{"compound": "Al adatom adsorbed above the outer S atomic plane of free-standing monolayer Janus 2H-MoSSe", "method": "rev-vdW-DF2", "remark": "depends on the cell's size; a carrier spreads over the cell; such values missed their lab check", "charge-state transition level (+/0) referenced to the VBM [eV]": 1.22, "charge-state transition level (+/0) under the CBM [eV]": 0.39, "ε(+1/0) − E_vac [eV]": -4.64}
{"compound": "Ag interstitial in a-Zn2SiO4", "system": "ground-state site in each structural model, averaged over models", "method": "r²SCAN+rVV10 on r²SCAN geometries", "remark": "not checked against measurements; a learned potential made the glass; inside a band", "charge-state transition level (2+/+) referenced to the VBM [eV]": -0.20}
{"compound": "zircon-type hafnium silicate", "system": "V(Hf)–P(Si), most stable geometry for each charge state", "method": "DFT-HSE06", "remark": "its two charges lie on unlike sites or axes; not checked against measurements", "charge-state transition level (-/3-) referenced to the VBM [eV]": 1.89, "pressure derivative of the (-1/-3) level position above the valence-band maximum [meV/GPa]": 13, "pressure derivative of the (-1/-3) level depth below the conduction-band minimum [meV/GPa]": 11}
{"compound": "alpha-quartz SiO2", "space_group": "P3221", "system": "Ge on Si's site next to Sn on Si's site, net spin 0 μB at charge 0 and 1 μB at charge -1", "method": "HISS", "remark": "the same atoms are lower as another defect; this method missed its lab check", "charge-state transition level (0/-) referenced to the VBM [eV]": 7.01, "charge-state transition level (0/-) under the CBM [eV]": 1.96}
{"compound": "diamond cubic silicon", "space_group": "No. 227", "system": "Te(Si)–Se(Si), net magnetization 0 μB (q = +2), 1 μB (q = +1)", "method": "HISS", "remark": "this method missed its lab check", "charge-state transition level (2+/+) referenced to the VBM [eV]": 1.04, "charge-state transition level (2+/+) under the CBM [eV]": 0.38}
{"compound": "GaAl3P4", "space_group": "P-43m", "system": "Bi on Al's site, an ordered alloy", "method": "G0W0@r²SCAN + r²SCAN relaxation energies", "remark": "spin-orbit coupling matters here, and is left out; not converged with the cell's size; not checked against measurements", "charge-state transition level (2+/+) referenced to the VBM [eV]": 0.81, "charge-state transition level (+/0) referenced to the VBM [eV]": 1.39}
{"compound": "ordered AlSb0.5As0.5", "space_group": "No. 115", "system": "Pd(i) defect, alloy with ordered site occupancies", "method": "r²SCAN+rVV10 with HSE06 band edges", "remark": "a lower state may be missing; spin-orbit coupling matters here, and is left out; less sure for a partly filled d or f shell", "charge-state transition level (+/0) referenced to the VBM [eV]": 0.38, "charge-state transition level (+/0) under the CBM [eV]": 0.96}
{"compound": "cuprite (cuprous oxide)", "system": "N(O) defect, net magnetization 1 μB (q = 0), 0 μB (q = -1)", "method": "HISS", "remark": "this method missed its lab check", "charge-state transition level (0/-) referenced to the VBM [eV]": 0.89, "charge-state transition level (0/-) under the CBM [eV]": 1.97}
{"compound": "zircon-type ZrSiO4", "system": "N(O)–F(O), most stable geometry for each charge state", "method": "DFT-r2SCAN", "remark": "its two charges lie on unlike sites or axes; not checked against measurements", "charge-state transition level (+/0) referenced to the VBM [eV]": 1.30, "pressure derivative of the (+1/0) level position above the valence-band maximum [meV/GPa]": -4, "pressure derivative of the (+1/0) level depth below the conduction-band minimum [meV/GPa]": 31}
{"compound": "F on Se's site in free-standing monolayer SnSe (puckered)", "method": "r²SCAN+rVV10 + SOC", "remark": "such values missed their lab check", "charge-state transition level (+/-) referenced to the VBM [eV]": 0.92, "charge-state transition level (+/-) under the CBM [eV]": 0.39, "ε(+1/-1) − E_vac [eV]": -3.73}
{"compound": "ordered Sc0.125Al0.875N", "space_group": "No. 8", "system": "Bi(Sc) defect, alloy with ordered site occupancies", "method": "r²SCAN with HSE06 band edges", "remark": "spin-orbit coupling matters here, and is left out; a charge may not be stable; the host's gap may be too narrow", "charge-state transition level (-/2-) referenced to the VBM [eV]": 5.25, "charge-state transition level (-/2-) under the CBM [eV]": 0.10}
{"compound": "cubic boron arsenide", "system": "Mn(B) defect, net magnetization 3 μB (q = +1), 4 μB (q = 0)", "method": "DFT-HSE06", "remark": "may be a broken-symmetry spin state", "charge-state transition level (+/0) referenced to the VBM [eV]": 0.04, "charge-state transition level (+/0) under the CBM [eV]": 1.79}
{"compound": "wurtzite aluminum nitride", "space_group": "No. 186", "system": "Zr(Al)–Y(Al), most stable geometry for each charge state", "method": "DFT-r2SCAN", "remark": "its two charges lie on unlike sites or axes; not checked against measurements", "charge-state transition level (0/-) referenced to the VBM [eV]": 4.31, "pressure derivative of the (0/-1) level position above the valence-band maximum [meV/GPa]": 7, "pressure derivative of the (0/-1) level depth below the conduction-band minimum [meV/GPa]": 35}
{"compound": "2H-molybdenum ditelluride", "space_group": "No. 194", "system": "Na(i) defect", "method": "DFT-HSE06", "remark": "a lower state may be missing; a less sure level; this method missed its lab check", "charge-state transition level (+/0) referenced to the VBM [eV]": 1.10, "charge-state transition level (+/0) under the CBM [eV]": 0.11}
{"compound": "Zn4SeS3", "space_group": "P-43m", "system": "interstitial As, an ordered alloy", "method": "r²SCAN with HSE06 band edges", "remark": "a lower state may be missing; the guest may have taken a host atom's site; an unsure finite-size correction; the host's gap may be too narrow", "charge-state transition level (3+/+) referenced to the VBM [eV]": 0.58, "charge-state transition level (3+/+) under the CBM [eV]": 2.46}
{"compound": "rock-salt PbSe", "space_group": "Fm-3m", "system": "Cu on Pb's site", "method": "r²SCAN+rVV10 with HSE06 band edges + a hydrogenic model with r²SCAN's band mass", "remark": "spin-orbit coupling matters here, and is left out; less sure for a partly filled d or f shell; this method missed its lab check", "charge-state transition level (0/-) referenced to the VBM [eV]": 0.00, "charge-state transition level (0/-) under the CBM [eV]": 0.72}
{"compound": "fluorite calcium fluoride", "system": "Be(Ca) defect", "method": "DD-RSH-CAM", "remark": "the host's gap may be too wide", "charge-state transition level (0/2-) referenced to the VBM [eV]": 11.95, "charge-state transition level (0/2-) under the CBM [eV]": 1.40}
{"compound": "monoclinic hafnium oxide", "space_group": "No. 14", "system": "Ta(Hf)–Sn(Hf), net magnetization 1 μB (q = -2), 2 μB (q = -3)", "method": "DFT-r2SCAN", "remark": "the pair isn't bound at some charges; one charge would lose its carrier to a band; this method missed its lab check", "charge-state transition level (2-/3-) referenced to the VBM [eV]": 4.72, "charge-state transition level (2-/3-) under the CBM [eV]": -0.14}
{"compound": "cubic gallium arsenide", "system": "V(As)–Zn(Ga), net magnetization 1 μB (q = +1), 0 μB (q = 0), metastable geometry for q = 0", "method": "DFT-r2SCAN", "remark": "one charge is never the lowest (negative U); one charge would lose its carrier to a band; this method missed its lab check", "charge-state transition level (+/0) referenced to the VBM [eV]": -0.10, "charge-state transition level (+/0) under the CBM [eV]": 1.06}
{"compound": "Cl_Se defect in a free-standing 1T-PtSe2 monolayer", "method": "DFT-HSE06", "remark": "a charge is only barely stable; such values missed their lab check", "charge-state transition level (0/-) referenced to the VBM [eV]": 1.83, "charge-state transition level (0/-) under the CBM [eV]": 0.14, "ε(0/-1) − E_vac [eV]": -4.30}
{"compound": "4H-SiC", "space_group": "P63mc", "system": "Cl on C's site next to a vacancy of Si, in its lowest form at each charge", "method": "DFT-HSE06", "remark": "not checked against measurements", "charge-state transition level (0/-) referenced to the VBM [eV]": 1.94, "pressure derivative of the (0/-1) level position above the valence-band maximum [meV/GPa]": 1, "pressure derivative of the (0/-1) level depth below the conduction-band minimum [meV/GPa]": 2}
{"compound": "wurtzite BeO", "space_group": "P63mc", "system": "Nb on Be's site", "method": "DD-RSH-CAM", "remark": "less sure for a partly filled d or f shell; a charge may not be stable; an unsure finite-size correction; the host's gap may be too wide", "charge-state transition level (4-/5-) referenced to the VBM [eV]": 11.41, "charge-state transition level (4-/5-) under the CBM [eV]": 0.25}
{"compound": "zinc blende gallium antimonide", "system": "Cr(Ga) defect, most stable geometry for each charge state", "method": "DFT-r2SCAN", "remark": "not checked against measurements", "charge-state transition level (0/-) referenced to the VBM [eV]": 0.25, "pressure derivative of the (0/-1) level position above the valence-band maximum [meV/GPa]": 5, "pressure derivative of the (0/-1) level depth below the conduction-band minimum [meV/GPa]": 136}
{"compound": "wurtzite GaN", "space_group": "P63mc", "system": "Be on Ga's site next to Mg on Ga's site, net spin 1 μB at charge +1 and 0 μB at charge 0", "method": "HISS", "remark": "one charge is never the lowest (negative U); the spin is unsure; this method missed its lab check", "charge-state transition level (+/0) referenced to the VBM [eV]": 0.85, "charge-state transition level (+/0) under the CBM [eV]": 3.21}
{"compound": "β-gallium oxide", "space_group": "No. 12", "system": "Zn(Ga)–Li(Ga), most stable geometry for each charge state", "method": "DFT-HSE06", "remark": "the pair may not be bound; its two charges lie on unlike sites or axes; not checked against measurements", "charge-state transition level (-/2-) referenced to the VBM [eV]": 1.84, "pressure derivative of the (-1/-2) level position above the valence-band maximum [meV/GPa]": -5, "pressure derivative of the (-1/-2) level depth below the conduction-band minimum [meV/GPa]": 51}
{"compound": "sapphire (alumina)", "system": "Zr(Al)–Ge(Al), most stable geometry for each charge state", "method": "DFT-r2SCAN", "remark": "not checked against measurements", "charge-state transition level (0/-) referenced to the VBM [eV]": 5.86, "pressure derivative of the (0/-1) level position above the valence-band maximum [meV/GPa]": 23, "pressure derivative of the (0/-1) level depth below the conduction-band minimum [meV/GPa]": 26}
{"compound": "cassiterite (tin dioxide)", "system": "C(O) defect, net magnetization 0 μB (q = 0), 1 μB (q = -1)", "method": "DFT-r2SCAN", "remark": "one charge is never the lowest (negative U); a lower electronic state was found; this method missed its lab check", "charge-state transition level (0/-) referenced to the VBM [eV]": 1.20, "charge-state transition level (0/-) under the CBM [eV]": 0.58}
{"compound": "baddeleyite (zirconia)", "system": "Sc(Zr) defect, net magnetization 1 μB (q = 0), 0 μB (q = -1)", "method": "DFT-r2SCAN", "remark": "the same atoms are lower as another defect; depends on the cell's size; the host itself traps this carrier about as well; this method missed its lab check", "charge-state transition level (0/-) referenced to the VBM [eV]": 0.08, "charge-state transition level (0/-) under the CBM [eV]": 4.07}
{"compound": "rutile GeO2", "space_group": "P42/mnm", "system": "Cr on Ge's site, net spin 1 μB at charge +1 and 2 μB at charge 0", "method": "DFT-HSE06", "charge-state transition level (+/0) referenced to the VBM [eV]": 0.21, "charge-state transition level (+/0) under the CBM [eV]": 3.57}
{"compound": "interstitial Ag in organosilicate glass (SiCOH), CH3/Si = 1/3", "system": "ground-state site in each structural model, averaged over models", "method": "HSE06 on r²SCAN geometries", "remark": "not checked against measurements; the glass is a bond-switching model", "charge-state transition level (2+/+) referenced to the VBM [eV]": 0.04, "charge-state transition level (+/0) referenced to the VBM [eV]": 4.39, "charge-state transition level (0/-) referenced to the VBM [eV]": 5.64}
{"compound": "ordered GeSe0.75S0.25", "space_group": "No. 2", "system": "Ru(Ge) defect, ordered alloy, Wyckoff position 2i with 1 S and 2 Se neighbors at an average distance of 2.53 Å", "method": "DD-RSH-CAM", "remark": "less sure for a partly filled d or f shell; a charge may not be stable", "charge-state transition level (0/-) referenced to the VBM [eV]": 1.11, "charge-state transition level (0/-) under the CBM [eV]": 0.30, "charge-state transition level (-/2-) referenced to the VBM [eV]": 1.29, "charge-state transition level (-/2-) under the CBM [eV]": 0.12}
{"compound": "MgZn7Se8", "space_group": "F-43m", "system": "Si on Se's site, an ordered alloy, on the 16e site with 4 Zn neighbours at a mean 2.47 Å", "method": "DD-RSH-CAM", "charge-state transition level (-/2-) referenced to the VBM [eV]": 2.51, "charge-state transition level (-/2-) under the CBM [eV]": 0.69}